Computed values

Within r2SCAN+rVV10, BiP5 (Cmc2_1, #36) is found to have a shear modulus of 18 GPa and a Young's modulus of 45 GPa.

clathrate-I Ge19Sb4I4 was studied in HSEsol, where its computed smallest valence-to-conduction band separation at the same k-point equals 1.81 eV, its computed fundamental gap including spin–orbit effects equals 1.66 eV, its density equals 6.22 g/cm³ and its formation energy with respect to competing phases equals -22 meV per atom. As measured, Ge19Sb4I4 (phase not stated) has a band gap of 1.16 eV (298 K). As measured, Ge19Sb4I4 (phase not stated) has a density of 6.1 g/cm³ (X-ray density from lattice parameters).

Lu4Hf3O12 (P-1) was studied in r²SCAN, where its elongation ratio of the Wulff shape equals 1.08, its Wulff shape flatness equals 1.09, its dominant facet family's share of the equilibrium crystal shape (ECS) area equals 28 %, its Wulff-averaged surface energy equals 1.136 J/m^2, its E_f of a 5 nm nanoparticle equals -3.724 eV atom⁻¹ and its Wulff shape sphericity Ψ equals 0.85.

The (0001) surface of Cd3PCl3 (P-3m1) was studied in r2SCAN+rVV10, where its E_vac − E_CBM (semilocal DFT) equals 4.59 eV and its IE (semilocal DFT) equals 6.95 eV.

Within r2SCAN+U, Mn3SiO4F2 (Pnma) is found to have a net magnetic moment μ of 0.00 μB per atom.

Within r²SCAN, Sc16InGe7Se32 (P-43m, #215) is found to have a shear modulus of 9 GPa and a Young's modulus of 26 GPa.

Co3Ru4 (R-3m, #166) was studied in r²SCAN, where its enthalpy of formation equals 0.33 eV atom⁻¹.

KLiTe2 (C2) was studied in HSE, where its computed VBM–CBM gap equals 1.14 eV.